Computed values

Compound	Space group	Case	Theory	Remark	Result
V11Co	Immm	-	PET-OMat-S (machine-learned potential)	-	volume 13 Å³/atom
Rb2Sb2TeSe3	P1	-	GGA-PBEsol	without LO-TO splitting	top optical phonon 220 cm-1
orthorhombic Ga2 Rh2 U1	Fmmm, No. 69	-	r²SCAN	-	energy of formation -0.7 eV/atom
trigonal In3 Pt2	P-3m1, No. 164	uniaxial strain ∥ [0001]: -3%	r²SCAN	doubtful	energy relative to the unstrained cell 8.130 meV/atom